DFT results

L12 PdPt3; PBEsol (remark: doubtful); average DOS within approximately ±0.4 eV of the Fermi level: 1.490 states/eV per atom
Ti2GaAl (Cmmm), neutral gallium-on-aluminum antisite defect (Ga_Al), cell size N_atoms = 32; PBE; average DOS within approximately ±0.4 eV of the Fermi level: 0.817 states/eV per atom
Si2GeC (P-4m2); AM05; average DOS within approximately ±0.4 eV of the Fermi level: 0.198 states/eV per atom
HfNbN2 (P-6m2); r²SCAN; average DOS within approximately ±0.4 eV of the Fermi level: 0.346 states/eV per atom